compound, case, method, remark, log10 of the Ru(0001)/SiO2 uptake rate ratio at 150 °C, log10 of the Ru(0001)/SiO2 uptake rate ratio at 250 °C
clean ruthenium (0001) versus OH-terminated amorphous SiO2 (4.1 OH/nm²), "initial uptake of tris(dimethylamino)silane after the inhibitor (dimethylamino)trimethylsilane (100 Pa; a layer with a one-molecule gap in each cell wherever it stays), precursor pressure at the surface 10 Pa", transition-state theory on rev-vdW-DF2//r2SCAN+rVV10 (no better than guessing on published processes), "this method missed its lab check on sticking probabilities; first steps on ideal surfaces, not a film's selectivity; one patch of a glass that a learned potential made; the slab has a lower form; this approach missed its lab check on selectivity; uptake on Ru(0001) may be too high; uptake on SiO2 is rough", 12.1, 11.2